First-principles data

[PET-MAD-S 1.6+D3(BJ) (machine-learned potential)] AlBN2 [Pmn2_1], -1% biaxial strain parallel to (001): isotropic average of the lattice thermal conductivity tensor at 300 K = 86.61 W/m-K, isotopically pure lattice thermal conductivity κ_pure at 300 K, averaged over x, y and z = 88.58 W/m-K
[PET-OMAD-S (machine-learned potential)] ferroelectric orthorhombic HfO2, -1% biaxial strain parallel to (001): isotropic average of the lattice thermal conductivity tensor at 300 K = 11.87 W/m-K, isotopically pure lattice thermal conductivity κ_pure at 300 K, averaged over x, y and z = 11.91 W/m-K [lab value: unstrained HfO2 (monoclinic, P21/c): thermal conductivity 1.14 W/(m K)]